DFT results

formula	space group	system	theory	remark	result
MnPO3F·2H2O	P-1, No. 2	-	r2SCAN+U+rVV10	-	vibrational free energy F_vib at T = 50 K 157 meV atom⁻¹; vibrational free energy F_vib at T = 100 K 156 meV atom⁻¹; vibrational free energy F_vib at T = 200 K 149 meV atom⁻¹; vibrational free energy F_vib at T = 298 K 136 meV atom⁻¹; vibrational free energy F_vib at T = 600 K 68 meV atom⁻¹; vibrational free energy F_vib at T = 1000 K -68 meV atom⁻¹
CdGaSbS	R3m, No. 160	-	r2SCAN+rVV10	-	specific isochoric heat capacity c_v at T = 298 K 0.279 J/g·K
YZnSn	P63/mmc	-	PBEsol+SOC	-	a-axis plasma energy 2.9 eV; plasma energy along the c axis 2.0 eV
CaFeOSe	Cmc21, No. 36	-	r²SCAN	-	Ca RMS displacement per axis at 298 K 0.098 angstrom; Fe RMS displacement per axis at 298 K 0.104 angstrom; O RMS displacement per axis at 298 K 0.096 angstrom; Se RMS displacement per axis at 298 K 0.097 angstrom
YZrF7	P21	holes	r2SCAN+SOC	The holes are so heavy that they may hop rather than move in bands, which the calculation assumes	Seebeck coefficient α for a doping density of 1e+18/cm³ at 600 K 800 uV/K; Seebeck coefficient α for a doping density of 1e+19/cm³ at 600 K 602 uV/K; Seebeck coefficient α for a doping density of 1e+20/cm³ at 600 K 403 uV/K; Seebeck coefficient α for a doping density of 1e+21/cm³ at 600 K 202 uV/K
K2YbMgBi2	P-4m2, No. 115	-	r2SCAN+rVV10	may be too low, without LO-TO splitting	max. phonon frequency 205 cm-1
AgCrF6	P-1, No. 2	-	r2SCAN+U and HSE06	-	band center of the strongest IR absorption 543 cm-1; intensity of the strongest infrared line 1102 km/mol; sum of infrared (IR) band intensities 3196 km/mol; largest ω_LO among the polar modes 746 cm-1
Na2GeTeO6	P-31c, No. 163	at 300 K	r²SCAN	-	cubic-to-harmonic force ratio in percent at classical thermal displacements 13; Γ_4ph as a percentage of Γ_total for heat-carrying phonons 8; percent of lattice heat conduction due to interband phonon tunneling 4
CeSi3N5	P212121, No. 19	at 600 K	r²SCAN	-	cubic-to-harmonic force ratio in percent at classical thermal displacements 17; Γ_4ph as a percentage of Γ_total for heat-carrying phonons 8; percent of lattice heat conduction due to interband phonon tunneling 22
Na4RuH6	R-3c, No. 167	-	r²SCAN	-	max. phonon frequency 1678 cm-1; mean phonon frequency 614 cm-1; Debye temperature from the first moment of the phonon density of states 1177 K; maximum phonon gap width Δω_max 418 cm-1; ZPVE 114.1 meV atom⁻¹; specific isochoric heat capacity c_v at T = 298 K 0.799 J/g·K
La2ZnIrO6	P21/c, No. 14	-	HSE	-	optical permittivity ε_opt 5.23; n 2.29; refractive index anisotropy (Δn) 0.051; sub-gap reflectivity R 0.153; α_e 17.6 Å³ per formula unit
SrV7O12	C2/m, No. 12	-	r2SCAN+U	-	net magnetic moment μ 0.65 μB per atom